DFT results

Crystal & Space group & System & Functional & Calculated band gap [eV] & measured \\
\hline
Na₄C₄P₃N & #42 & C2-ordered & CAM-B3LYP & 6.8 & - \\
LiNCO & #160 & - & HSE06 hybrid DFT & 6.3 & - \\
Cu₆AlGe & #123 & at the lattice parameters of Cu₆InGe & HISS & 0.0 & - \\
magnesium germanium phosphide (MgGeP₂) & #115 & - & evGW0@r²SCAN & 1.3 & MgGeP2 (sphalerite, F-43m): band gap = 2.0 eV \\
ordered GeSe₀.₂₅S₀.₇₅ & #8 & - & HSE06 hybrid DFT & 1.0 & - \\
BAl6P2As5 & Imm2 & +1% biaxial strain in the (001) plane & TASK & 1.3 & - \\
ordered Si₀.₃₇₅Ge₀.₆₂₅ & #160 & - & B3PW91 & 1.5 & - \\
Fe14AlSi & Cmmm & - & HSE12 & 0.0 & - \\
Cs₃InF₆ & #139 & - & HSE06 hybrid DFT & 6.7 & - \\
BaLa₂Nb₂O₉ & #139 & - & DFT (PBEsol) & 1.5 & - \\
Cs₂CrF₅ & #123 & - & GW (G₀W₀@r²SCAN) & 6.5 & - \\
Sc₄Sb₂BiP & #164 & - & DFT (PBEsol) & 0.0 & - \\